Calculated properties

Within ωB97X-D3(BJ), gaseous GaH(NH2) (name: amidohydridogallium) is found to have a zero-point energy of 0.831 eV, a lowest harmonic wavenumber of 251 cm-1 and a highest harmonic wavenumber of 3716 cm-1.